According to binary-encounter-Bethe (BEB) theory on Hartree-Fock orbitals with an ωB97M-V threshold, gaseous FeCpH (name: (cyclopentadienyl)hydridoiron) (remark: not checked against measurements; Hartree-Fock's electronic state may differ from DFT's) has a peak electron-impact TICS of 14.1 Å² and an energy of the electron-impact ionisation cross-section maximum of 75 eV.
According to DD-PBE0 on HSE06 geometries, As on N's site in β-Si3N4 in P63/m (charge +1, spin 1/2, on the N site with 3 Si at a mean 1.73 Å, about C3h symmetry, nucleus: As with 3 Si at 2.18 Å, part of the defect and with the most spin) (remark: this charge is never the stable one) has an arsenic-75 quadrupolar coupling constant C_Q of 186 MHz and a Voronoi spin population of the atom of 0.611 electrons.
At the HSE06 level, a substitutional nitrogen impurity (N_O) in amorphous InGaZnO4 prepared by melt quenching at 3 K/ps (site mean) (remark: a learned potential made the glass; not checked against measurements, and a related check on crystals missed; a single hole may be bound too weakly) shows a donor ionization energy (+1/0) of 0.92 eV, a (0/-1) thermodynamic transition level below the conduction band edge of 0.97 eV, a (+1/0) thermodynamic transition level above the valence band edge of 1.67 eV and an acceptor ionization energy (0/-1) of 1.63 eV.
According to r²SCAN + T-matrix and Boltzmann transport, B(O) in MgO (defect charge +3, off-center B resembling an interstitial next to a vacancy, scattering by free carriers excluded, 1e20 defects per cm³) (remark: this method missed its lab check on dopants that give free carriers; the defect's scattering is probably a little low) has an average phonon-defect scattering rate at 2 THz of 8.8 ns⁻¹, an average phonon-defect scattering rate at 3 THz of 44 ns⁻¹, an average phonon-defect scattering rate at 4 THz of 130 ns⁻¹, an average phonon-defect scattering rate at 6 THz of 250 ns⁻¹, an average phonon-defect scattering rate at 8 THz of 230 ns⁻¹ and an average phonon-defect scattering rate at 12 THz of 270 ns⁻¹.
At the rev-vdW-DF2 on r²SCAN+rVV10 geometries level, the reaction Al-O + NH3 → Al-NH2 + H-O of one molecule with one Al-O bond in Al2O3 in the amorphous state (for one 1.75 Å Al–O bond selected for low product energy, attacked Al coordinated by 4 O, leaving O by 2 Al, Al–O–Al angle 141°) (remark: the same calculation in r2SCAN+rVV10 missed its lab check on reaction energies; a learned potential made the glass; other bonds change too; the search is unsure in glasses with a metal; the molecule splits at another bond first; the attacked bond doesn't fully break) shows a ΔE_rxn (vs. free molecule + empty glass, negative = favourable) of 0.27 eV.
According to HSE06 on r²SCAN+rVV10 geometries, Hf0.5Zr0.5O2:(Ta,N) in the polar Pca2₁ phase, 6.25% cation-site Ta and 3.12% anion-site N (no applied stress, one quasirandom Hf15Zr15Ta2O62N2 supercell, single-domain homogeneous reversal, Pbcm-mediated, O crossing from one side of the cation planes to the other) has a computed E_g (at the transition state) of 4.9 eV.
At the r2SCAN level, an O atom (bonded to 1 In and 2 Ga; 3.79 Å from the defect) at an O vacancy (charge 0; the missing O was bonded to 2 Ga and 1 Zn; nearest metals Zn at 1.6 Å, Ga at 1.6 Å, Ga at 1.6 Å, Ga at 3.1 Å and Ga at 3.3 Å) in amorphous oxide with a metal composition of In:Ga:Zn = 1:2:1 (remark: not checked against measurements; a learned potential made the glass; with the core hole its sign may differ) shows an initial-state contribution to the O 1s binding energy shift from the average over O atoms in the defect-free film of 0.20 eV and a defect-induced initial-state shift in the O 1s binding energy of the same atom of -0.04 eV.
According to transition-state theory on r²SCAN+rVV10, one Kr atom in amorphous SiO2 (remark: not checked against measurements; a learned potential made the glass; may hold only below about 10^5 Pa; uncertain by an order of magnitude or more) has a lg P at 25 °C (permeability P in mol/(m·s·Pa), dilute permeant, median over 5 cells) of -42.1.